Task: estimate the r²SCAN result for the (10-2) surface of AgBiMnTeO6 [P21].
Answer: ionization potential 4.7 eV

Task: estimate the r²SCAN result for La₂Mo₂O₉ [P1, #1].
Answer: density 5.49 g/cm³, energy above competing phases 18 meV/atom and cohesive energy 6.31 eV/atom

Task: estimate the r²SCAN result for Pb₂Pd₂O₇ [Fd3̄m, #227].
Answer: theoretical band gap 0.0 eV

Task: estimate the BEEF-vdW, on RPBE's structures result for the Fe₂Sb(001) surface [P4/nmm, #129] (slab: large).
Answer: adsorption energy of H by BEEF-vdW 0.46 eV, adsorption energy of Cl by BEEF-vdW -0.84 eV and adsorption energy of H less that of Cl by BEEF-vdW 1.30 eV

Q: What does r²SCAN give for CaNi₁₅Zn₂₄ [P1̄, #2]?
A: The shear modulus is 45 GPa and the Young's modulus is 119 GPa.

Q: What does HSE06 give for BiGe7O15F [P1] (no spin)?
A: The volume is 17 Å³/atom.

Q: What does r2SCAN+rVV10, against HSE06's band edges give for a H interstitial in HgZnAsI [Pmma, #51]?
A: The defect's donor level, below the conduction-band bottom is 1.37 eV, the defect's acceptor level, above the valence-band top is 0.87 eV, the defect's deepest level, from the nearer band edge is 0.87 eV and the formation energy of interstitial H⁺ at the valence-band top is 0.53 eV.

Q: What does r²SCAN give for LiTiB₃ [R3̄m, #166]?
A: The volume is 10 Å³/atom.

Task: estimate the r²SCAN result for MoAs [P-6m2].
Answer: theoretical band gap 0.0 eV

Q: What does r2SCAN+U give for TiV₂O₆ [Cm, #8]?
A: The formation energy is -2.7 eV/atom.

Task: estimate the r²SCAN result for Li₂CoN [P3̄m1, #164].
Answer: lead of parallel spins over the best other order -234 meV per magnetic atom

Task: estimate the HSE06 result for MnW7Se15Br [Cm].
Answer: theoretical band gap 0.3 eV

Q: What does r²SCAN give for LiCu₂Se₂ [P4̄2₁m, #113]?
A: The magnetic moment is 0.0 μB/atom.

Q: What does r²SCAN give for inverse spinel MgIn₂O₄ [Imma, #74]?
A: The electronic permittivity by r2SCAN is 3.99.

Task: estimate the r2SCAN+rVV10 result for Ca4SmAsS4 [I4/m].
Answer: formation energy -2.3 eV/atom

Task: estimate the r²SCAN result for Ti₃TaO₃N [P6̄2m, #189].
Answer: formation energy -2.4 eV/atom

Q: What does band alignment (HSE06, as a correction to r2SCAN) give for the SrO₂(001) surface [I4/mmm, #139]?
A: The barrier for electrons from GaN by HSE06 is 1.97 eV, the barrier for holes from GaN by HSE06 is -0.49 eV and the limiting barrier from GaN by HSE06 at the most stable face is -0.49 eV.

Task: estimate the the RPA on parting layers (on PBEsol's orbitals, with r2SCAN+D4's spacing and relaxation) result for AlMo3Si2ON8H3 [Cm].
Answer: exfoliation energy by the RPA 24.4 meV/Å²

Q: What does HSE06 give for Nb₃Co₃CuInSn₂ [Imm2, #44]?
A: The theoretical least direct gap is 0.89 eV and the theoretical band gap with spin-orbit coupling is 0.77 eV.

Task: estimate the r²SCAN result for the (11-20) surface of CoNiAlSi2 [P3m1] (remark: on (11−20), nearest to Co).
Answer: barrier to splitting gaseous H2 in r2SCAN 0.12 eV

Q: What does r²SCAN give for the perovskite CaNbO₃(111) surface?
A: The surface energy is 1.5 J/m2.

Q: What does r2SCAN+rVV10 give for CuBi [Pmma, #51]?
A: The barrier to sliding is 2.54 meV/Å² and the barrier to sliding, at the harder gap if there are two is 2.54 meV/Å².

Task: estimate the r²SCAN result for PbSi₉O₂₀ [I4̄, #82].
Answer: volume 15 Å³/atom

Task: estimate the r²SCAN result for the MgSc₈(SH)₆S₁₀(100) surface [C2, #5].
Answer: surface energy 0.4 J/m2